| formula | space group | case | method | remark | formation energy [eV] |
|---|---|---|---|---|---|
| pentlandite-type FeCo8S8 | - | neutral Co-site vacancy, 34-atom supercell, referenced to the pure elements | r2SCAN meta-GGA | - | 0.60 |
| Zr6PtPd | Pm-3 | neutral Pt vacancy, 32-atom cell, from the pure elements | r2SCAN meta-GGA | - | 5.08 |
| TaNbSi3C5 | P3m1 | neutral Ta on the Nb site, 40-atom supercell, referenced to the pure elements | r2SCAN+rVV10 | - | -0.15 |
| Mg3In2SnO8 | Cm | neutral Li at an interstitial site, 28-atom supercell, referenced to the pure elements | r2SCAN+D3(BJ)-ATM | - | 0.02 |
| VCuAl | I4mm | neutral vanadium on the Al site, 27-atom supercell, referenced to the pure elements | DFT (PBEsol) | - | 0.91 |
| Mg3Cd3Zn2O8 | Amm2 | neutral Zn on the Mg site (site 2 of 3), 32-atom supercell, referenced to the pure elements | HSE06 hybrid DFT | doubtful: it includes the strain energy of another functional's geometry | 2.66 |
| Mg2MnIr5B2 | P4/mbm | neutral Ir on the Mn site, 40-atom supercell, referenced to the pure elements | MS-B86bl | not the ground state; doubtful: it includes the strain energy of another functional's geometry | 1.81 |
| TiAl7 | Fm-3m | neutral Al vacancy (next to 12 Al), 32-atom cell, Al-rich | DFT-LDA | doubtful: it includes the strain energy of another functional's geometry | 0.07 |
| ScHfZr6 | P-6m2 | neutral Zr interstitial, 24-atom cell, from the pure elements | HSE06 hybrid DFT | doubtful: it includes the strain energy of another functional's geometry | 3.48 |
| Pd3Se4 | R-3m | neutral Se-site vacancy (site 1 of 2), Pd-rich case, periodic cell with 28 atoms | r2SCAN meta-GGA | doubtful: it includes the strain energy of another functional's geometry | 0.90 |
| In3AlNP3 | Cm | neutral Al on the In site (site 2 of 6), 48-atom supercell, referenced to the pure elements | HSE06 hybrid DFT | doubtful: it includes the strain energy of another functional's geometry | -1.06 |
| Ta2V3Sn | P63/mmc | neutral H interstitial, 36-atom cell, from the pure elements | PET-OMat-S (machine-learned potential) | - | -0.49 |
| Cs4Sb2O5 | Cm | neutral Sb-site vacancy (site 2 of 2), 44-atom supercell, referenced to the pure elements | r2SCAN meta-GGA | - | 7.05 |
| ZrRuSi | Cc | neutral Ru on the Zr site (11-fold site), 36-atom supercell, referenced to the pure elements | PET-OMat-S (machine-learned potential) | - | 2.22 |
| Mo2SSe2Te | R3m | neutral Mo on the Te site, 24-atom supercell, referenced to the pure elements | r2SCAN meta-GGA | doubtful: it includes the strain energy of another functional's geometry | 3.66 |
| Au3Al2 | R-3m | neutral Au-site vacancy (12-fold site), Au-rich case, periodic cell with 35 atoms | MACE-MPA-0 (machine-learned potential) | - | 0.79 |
| BaCaBiBr | R-3m | neutral Br-site vacancy, 32-atom supercell, referenced to the pure elements | r2SCAN meta-GGA | - | 4.41 |
| CaIn2TiO6 | R3 | neutral Ti on the In site (site 1 of 2), 40-atom supercell, referenced to the pure elements | OFR2 | doubtful: it includes the strain energy of another functional's geometry | -3.38 |
| Mg3Pb4S3Se4 | R3m | neutral Pb-on-Mg antisite (site 3 of 3), 42-atom cell, from the pure elements | HSE06 hybrid DFT | doubtful: it includes the strain energy of another functional's geometry | 1.68 |
| Fr2AgInCl6 | Fm-3m | neutral In-site vacancy, 40-atom supercell, referenced to the pure elements | DFT-LDA | doubtful: it includes the strain energy of another functional's geometry | 4.46 |
| InGa6P7 | Imm2 | neutral P-site vacancy (site 3 of 4), 28-atom supercell, referenced to the pure elements | HSE06 hybrid DFT | doubtful: it includes the strain energy of another functional's geometry | 3.23 |
| NbOBrI2 | C2 | neutral O-site vacancy, 30-atom supercell, referenced to the pure elements | rVV10 | doubtful: the cell isn't fully relaxed | 5.14 |
| ordered GaP0.5As0.5 | Pmc21 | neutral As-site vacancy (site 1 of 2), 32-atom supercell, referenced to the pure elements | DFT-LDA | doubtful: it includes the strain energy of another functional's geometry | 3.21 |
| CsAg3F6 | P1 | neutral F-site vacancy (site 5 of 6), 30-atom supercell, referenced to the pure elements | DFT (PBEsol) | - | 2.11 |